[PBE+D3(BJ)] hexagonal InGaSSe [#187]: lowest zone-center optical phonon frequency (negative if imaginary) = 19.73 1/cm
[r²SCAN+D4] rhombohedral Li5Cl4Br [#166]: hole eff. mass (directional harmonic avg.) = 0.861 m_e